orthorhombic GeHf$_2$O$_6$ [C222, No. 21]
functional: GGA-PBE
lattice constant a: 6.074 Å
lattice constant b: 10.19 Å
lattice constant c: 6.570 Å
density: 4.292 g/cm³
mean distance to the nearest neighbour: 1.852 Å
shortest distance from Ge to its first shell of neighbours: 1.768 Å